First-principles data

Hf5Sn2S12 (space group C2/m) | DFT-PBE | magnetic moment 0.00 μB per atom
La10Bi5I2 (space group Cm) | DFT (r2SCAN) | magnetic moment 0.00 μB per atom
CsSbBr6 (space group C2/c) | DFT (r2SCAN) | magnetic moment 0.00 μB per atom
Li10Si2As (space group P-6m2) | DFT-PBE | magnetic moment 0.00 μB per atom
AgAlSiO4 (space group I-4) | DFT-PBE | magnetic moment 0.00 μB per atom
Tl2Pb(SeO4)2 (space group R-3m) | r2SCAN+rVV10 | magnetic moment 0.00 μB per atom
PbHfO3 (space group Ima2) | DFT-PBE | magnetic moment 0.00 μB per atom
BaSrZr2O6 (space group Imm2) | DFT (r2SCAN) | magnetic moment 0.00 μB per atom
MnFeS2 (space group Pccm) | DFT-PBEsol (remark: the magnetic order is undecided) | magnetic moment 0.19 μB per atom
Ni4SiB (space group P-6) | DFT-PBEsol | magnetic moment 0.00 μB per atom
K2Be5C3N8 (space group P1) | r2SCAN+rVV10 | magnetic moment 0.00 μB per atom
YSb3F12 (space group Cm) | r2SCAN+D3 | magnetic moment 0.00 μB per atom
La2CeAs3 (space group I4/mmm) | DFT (r2SCAN) (remark: the magnetic order is undecided) | magnetic moment 0.16 μB per atom
Zr2FeCoIr4B2 (space group P4/mbm) | DFT (r2SCAN) | magnetic moment 0.40 μB per atom
LiCu2O2 (space group Pnma) | DFT (r2SCAN) | magnetic moment 0.00 μB per atom
La2MnFeSi2 (space group P-4m2) | DFT (r2SCAN) (remark: the magnetic order is undecided) | magnetic moment 0.18 μB per atom